DFT results

compound & space group & system & functional & result \\
\hline
CrMn₂Te₃ & #72 & (021) face & r2SCAN meta-GGA & E_surf 0.29 J/m² \\
ReSi₁₈N₃₀H₁₁ & #1 & - & r2SCAN meta-GGA & E_hull (compound itself excluded from the hull) 76 meV per atom; atomization energy per atom 5.27 eV atom⁻¹ \\